{"formula": "monoclinic Bi2S3O12", "sg": "#15", "case": "titanium-on-bismuth substitution (Ti(Bi)), 1 in every 4 substituted", "xc": "HSE", "remark": "doubtful: differences from other cells or methods may come from unequal k-meshes, smearings or other settings", "largest local spin magnetic moment μ_spin [Bohr magnetons]": 0.784}